Calculations on gamma-Li3VO4 with r2SCAN yield a √⟨u²⟩ per Cartesian component for Li at 298 K of 0.113 Å, a √⟨u²⟩ per Cartesian component for V at 298 K of 0.076 Å and a √⟨u²⟩ per Cartesian component for O at 298 K of 0.096 Å. With r2SCAN+U, we obtain for SrMoSbO6 (P-31c) a √⟨u²⟩ per Cartesian component for Sr at 298 K of 0.097 Å, a √⟨u²⟩ per Cartesian component for Mo at 298 K of 0.079 Å, a √⟨u²⟩ per Cartesian component for Sb at 298 K of 0.077 Å and a √⟨u²⟩ per Cartesian component for O at 298 K of 0.098 Å. Calculations on BaMnRhO6 (No. 149) with r2SCAN yield a √⟨u²⟩ per Cartesian component for Ba at 298 K of 0.098 Å, a √⟨u²⟩ per Cartesian component for Mn at 298 K of 0.075 Å, a √⟨u²⟩ per Cartesian component for Rh at 298 K of 0.071 Å and a √⟨u²⟩ per Cartesian component for O at 298 K of 0.099 Å. With r2SCAN, we obtain for Li2BaCaP2 (No. 164) a √⟨u²⟩ per Cartesian component for Li at 298 K of 0.157 Å, a √⟨u²⟩ per Cartesian component for Ba at 298 K of 0.109 Å, a √⟨u²⟩ per Cartesian component for Ca at 298 K of 0.114 Å and a √⟨u²⟩ per Cartesian component for P at 298 K of 0.097 Å. With r2SCAN, we obtain for Mg2SnGeN4 (Pmn21) a √⟨u²⟩ per Cartesian component for Mg at 298 K of 0.071 Å, a √⟨u²⟩ per Cartesian component for Sn at 298 K of 0.061 Å, a √⟨u²⟩ per Cartesian component for Ge at 298 K of 0.057 Å and a √⟨u²⟩ per Cartesian component for N at 298 K of 0.069 Å. With r2SCAN, we obtain for Ba2Gd(CO3)2F3 (Pbcn) a √⟨u²⟩ per Cartesian component for Ba at 298 K of 0.090 Å, a √⟨u²⟩ per Cartesian component for Gd at 298 K of 0.080 Å, a √⟨u²⟩ per Cartesian component for C at 298 K of 0.089 Å, a √⟨u²⟩ per Cartesian component for O at 298 K of 0.110 Å and a √⟨u²⟩ per Cartesian component for F at 298 K of 0.111 Å. With r2SCAN, we obtain for KPrF4 (No. 62) a √⟨u²⟩ per Cartesian component for K at 298 K of 0.117 Å, a √⟨u²⟩ per Cartesian component for Pr at 298 K of 0.076 Å and a √⟨u²⟩ per Cartesian component for F at 298 K of 0.104 Å. Calculations on smirnite (Bi2O2(TeO3)) with r2SCAN+rVV10 yield a √⟨u²⟩ per Cartesian component for Bi at 298 K of 0.093 Å, a √⟨u²⟩ per Cartesian component for Te at 298 K of 0.091 Å and a √⟨u²⟩ per Cartesian component for O at 298 K of 0.132 Å. Calculations on YMnTeO6 (No. 15) with r2SCAN+U yield a √⟨u²⟩ per Cartesian component for Y at 298 K of 0.070 Å, a √⟨u²⟩ per Cartesian component for Mn at 298 K of 0.066 Å, a √⟨u²⟩ per Cartesian component for Te at 298 K of 0.057 Å and a √⟨u²⟩ per Cartesian component for O at 298 K of 0.080 Å. With r2SCAN, we obtain for LiTl3F6 (No. 225) a √⟨u²⟩ per Cartesian component for Li at 298 K of 0.150 Å, a √⟨u²⟩ per Cartesian component for Tl at 298 K of 0.146 Å and a √⟨u²⟩ per Cartesian component for F at 298 K of 0.165 Å. Calculations on molysite (FeCl3) (R-3) with r2SCAN+U+rVV10 yield a √⟨u²⟩ per Cartesian component for Fe at 298 K of 0.125 Å and a √⟨u²⟩ per Cartesian component for Cl at 298 K of 0.134 Å. Calculations on Sr2TaVO6 (No. 87) with r2SCAN+U yield a √⟨u²⟩ per Cartesian component for Sr at 298 K of 0.083 Å, a √⟨u²⟩ per Cartesian component for Ta at 298 K of 0.052 Å, a √⟨u²⟩ per Cartesian component for V at 298 K of 0.055 Å and a √⟨u²⟩ per Cartesian component for O at 298 K of 0.087 Å. With r2SCAN, we obtain for Mg4B2S6O25 (No. 147) a √⟨u²⟩ per Cartesian component for Mg at 298 K of 0.082 Å, a √⟨u²⟩ per Cartesian component for B at 298 K of 0.075 Å, a √⟨u²⟩ per Cartesian component for S at 298 K of 0.072 Å and a √⟨u²⟩ per Cartesian component for O at 298 K of 0.101 Å. Calculations on Mg6HfS8 (No. 225) with r2SCAN yield a √⟨u²⟩ per Cartesian component for Mg at 298 K of 0.100 Å, a √⟨u²⟩ per Cartesian component for Hf at 298 K of 0.087 Å and a √⟨u²⟩ per Cartesian component for S at 298 K of 0.084 Å. Calculations on Rb4Ca3H10 (I4/mmm) with r2SCAN yield a √⟨u²⟩ per Cartesian component for Rb at 298 K of 0.154 Å, a √⟨u²⟩ per Cartesian component for Ca at 298 K of 0.108 Å and a √⟨u²⟩ per Cartesian component for H at 298 K of 0.210 Å. With r2SCAN+U, we obtain for Sr3Fe2O5Cl2 (No. 139) a √⟨u²⟩ per Cartesian component for Sr at 298 K of 0.095 Å, a √⟨u²⟩ per Cartesian component for Fe at 298 K of 0.071 Å, a √⟨u²⟩ per Cartesian component for O at 298 K of 0.100 Å and a √⟨u²⟩ per Cartesian component for Cl at 298 K of 0.103 Å. With r2SCAN+U, we obtain for CaNi2Fe(PO4)3 (No. 74) a √⟨u²⟩ per Cartesian component for Ca at 298 K of 0.110 Å, a √⟨u²⟩ per Cartesian component for Ni at 298 K of 0.069 Å, a √⟨u²⟩ per Cartesian component for Fe at 298 K of 0.065 Å, a √⟨u²⟩ per Cartesian component for P at 298 K of 0.063 Å and a √⟨u²⟩ per Cartesian component for O at 298 K of 0.082 Å. Calculations on Ti2Rh6B (No. 225) with r2SCAN yield a √⟨u²⟩ per Cartesian component for Ti at 298 K of 0.072 Å, a √⟨u²⟩ per Cartesian component for Rh at 298 K of 0.061 Å and a √⟨u²⟩ per Cartesian component for B at 298 K of 0.068 Å. Calculations on BaPb2IF5 (P4/nmm) with r2SCAN yield a √⟨u²⟩ per Cartesian component for Ba at 298 K of 0.120 Å, a √⟨u²⟩ per Cartesian component for Pb at 298 K of 0.110 Å, a √⟨u²⟩ per Cartesian component for I at 298 K of 0.141 Å and a √⟨u²⟩ per Cartesian component for F at 298 K of 0.139 Å. Calculations on double perovskite Sr2GdNbO6 with r2SCAN yield a √⟨u²⟩ per Cartesian component for Sr at 298 K of 0.089 Å, a √⟨u²⟩ per Cartesian component for Gd at 298 K of 0.066 Å, a √⟨u²⟩ per Cartesian component for Nb at 298 K of 0.059 Å and a √⟨u²⟩ per Cartesian component for O at 298 K of 0.094 Å. With r2SCAN+rVV10, we obtain for Rb2PtSe2 (Immm) a √⟨u²⟩ per Cartesian component for Rb at 298 K of 0.139 Å, a √⟨u²⟩ per Cartesian component for Pt at 298 K of 0.096 Å and a √⟨u²⟩ per Cartesian component for Se at 298 K of 0.109 Å. Calculations on CsInP2O7 (P21/c) with r2SCAN yield a √⟨u²⟩ per Cartesian component for Cs at 298 K of 0.133 Å, a √⟨u²⟩ per Cartesian component for In at 298 K of 0.075 Å, a √⟨u²⟩ per Cartesian component for P at 298 K of 0.081 Å and a √⟨u²⟩ per Cartesian component for O at 298 K of 0.118 Å. Calculations on SrZrSi2O7 (No. 14) with r2SCAN yield a √⟨u²⟩ per Cartesian component for Sr at 298 K of 0.092 Å, a √⟨u²⟩ per Cartesian component for Zr at 298 K of 0.064 Å, a √⟨u²⟩ per Cartesian component for Si at 298 K of 0.068 Å and a √⟨u²⟩ per Cartesian component for O at 298 K of 0.092 Å. Calculations on tetragonal perovskite PbVO3 with r2SCAN+U yield a √⟨u²⟩ per Cartesian component for Pb at 298 K of 0.084 Å, a √⟨u²⟩ per Cartesian component for V at 298 K of 0.071 Å and a √⟨u²⟩ per Cartesian component for O at 298 K of 0.095 Å. With r2SCAN+rVV10, we obtain for CsRbTeSe (No. 156) a √⟨u²⟩ per Cartesian component for Cs at 298 K of 0.174 Å, a √⟨u²⟩ per Cartesian component for Rb at 298 K of 0.186 Å, a √⟨u²⟩ per Cartesian component for Te at 298 K of 0.177 Å and a √⟨u²⟩ per Cartesian component for Se at 298 K of 0.174 Å. With r2SCAN, we obtain for CsNa2Be6(BO3)5 (No. 5) a √⟨u²⟩ per Cartesian component for Cs at 298 K of 0.174 Å, a √⟨u²⟩ per Cartesian component for Na at 298 K of 0.123 Å, a √⟨u²⟩ per Cartesian component for Be at 298 K of 0.083 Å, a √⟨u²⟩ per Cartesian component for B at 298 K of 0.085 Å and a √⟨u²⟩ per Cartesian component for O at 298 K of 0.107 Å. Calculations on K2Mg(SeO3)2 (No. 166) with r2SCAN yield a √⟨u²⟩ per Cartesian component for K at 298 K of 0.139 Å, a √⟨u²⟩ per Cartesian component for Mg at 298 K of 0.091 Å, a √⟨u²⟩ per Cartesian component for Se at 298 K of 0.085 Å and a √⟨u²⟩ per Cartesian component for O at 298 K of 0.114 Å. With r2SCAN, we obtain for MgPd5P (P4/mmm) a √⟨u²⟩ per Cartesian component for Mg at 298 K of 0.090 Å, a √⟨u²⟩ per Cartesian component for Pd at 298 K of 0.076 Å and a √⟨u²⟩ per Cartesian component for P at 298 K of 0.073 Å. Calculations on Cu2BeGeS4 (No. 121) with r2SCAN yield a √⟨u²⟩ per Cartesian component for Cu at 298 K of 0.111 Å, a √⟨u²⟩ per Cartesian component for Be at 298 K of 0.097 Å, a √⟨u²⟩ per Cartesian component for Ge at 298 K of 0.080 Å and a √⟨u²⟩ per Cartesian component for S at 298 K of 0.085 Å. Calculations on NiGeSe3 (C2/m) with r2SCAN+rVV10 yield a √⟨u²⟩ per Cartesian component for Ni at 298 K of 0.113 Å, a √⟨u²⟩ per Cartesian component for Ge at 298 K of 0.116 Å and a √⟨u²⟩ per Cartesian component for Se at 298 K of 0.121 Å. With r2SCAN, we obtain for InTaS2 (P-6m2) a √⟨u²⟩ per Cartesian component for In at 298 K of 0.170 Å, a √⟨u²⟩ per Cartesian component for Ta at 298 K of 0.068 Å and a √⟨u²⟩ per Cartesian component for S at 298 K of 0.076 Å. With r2SCAN, we obtain for Zr2FeNiSb2 (No. 122) a √⟨u²⟩ per Cartesian component for Zr at 298 K of 0.063 Å, a √⟨u²⟩ per Cartesian component for Fe at 298 K of 0.062 Å, a √⟨u²⟩ per Cartesian component for Ni at 298 K of 0.068 Å and a √⟨u²⟩ per Cartesian component for Sb at 298 K of 0.063 Å.